Sc2SiSe (R-3m), lattice fixed to that of Sc2SiS by DFT-HSE06 => calculated band gap 0.00 eV
ScCoBC (Pmm2) by DFT-r2SCAN => calculated band gap 0.00 eV
V2MoSe6 (P-1) by DFT-HSE06 => calculated band gap 0.00 eV
ordered Cs0.75Na0.25Te (Immm), [001] axis strained uniaxially by +0.8% by DFT (LDA) => calculated band gap 0.16 eV
Mn5Ga2Ge (I-4m2), biaxial ε∥ = -1%, (001) plane by DFT-HSE06 (remark: not the ground state) => calculated band gap 0.00 eV
ordered Cd0.25Hg0.25Zn0.5S (Fmm2) by DFT (LDA) => calculated band gap 0.92 eV
Ga3NAs2 (I-4m2) by DFT (LDA) => calculated band gap 0.00 eV
LuHgSn2 (P4/nmm), lattice fixed to that of LuGaSn2 by DFT-HSE06 => calculated band gap 0.00 eV
SbInO3 (Cm) by DFT-HSE06 => calculated band gap 4.12 eV
C6H8N8O8 (C2/m), at 3 GPa by HSE06+D3 => calculated band gap 1.58 eV
LiSb3O4Br2 (Amm2) by optB88-vdW => calculated band gap 1.70 eV
Sr3Al2Ge2 (Immm) by DFT-r2SCAN => calculated band gap 0.00 eV
Cs2CaZn2S4 (C2/m) by DFT-PBEsol => calculated band gap 2.54 eV
Ga2Al2BAs5 (R3m), [0001] axis strained uniaxially by -2.4% by mBEEF => calculated band gap 0.50 eV
Ti4Mo3 (C2/m), +3% equibiaxial strain in (100), other strain components zero by DFT-PBEsol => calculated band gap 0.00 eV
Co2CuAl (P4/mmm) by mBEEF => calculated band gap 0.00 eV
MgSn2O3 (P3m1), on the lattice of MgZn2O3 by HISS (remark: doubtful: a control may not isolate what it is meant to, or may not be quite as described) => calculated band gap 0.00 eV
cobalt phosphosulfide (Pmn2_1) by PBE0 => calculated band gap 1.83 eV; vs measured: CoPS (pyrite-type derivative, tetragonal): band gap 0.4 eV (298 K)
SrTaNO2 (Pmc21) by LC-ωPBE => calculated band gap 7.32 eV; vs measured: SrTaNO2 (perovskite, I4/mcm): optical gap 2.1 eV (powder, from absorption onset wavelength, diffuse reflectance)
Li2TeCl6 (P-31m), P-31m chemical order, 33% hetero-pairs by PBEsol+D3 => calculated band gap 0.00 eV
ordered ZnSn0.5Ge0.5N2 (Pmn2_1), +2.25% equibiaxial strain in (010), other strain components zero by DD-r2SCANH => calculated band gap 1.61 eV
Nb5Ni (P4/mmm) by DFT-PBEsol => calculated band gap 0.00 eV
CH6F6N3As (R-3m) by B3LYP => calculated band gap 5.29 eV
CrTa4NbB6 (P2/m) by HSE12s => calculated band gap 0.00 eV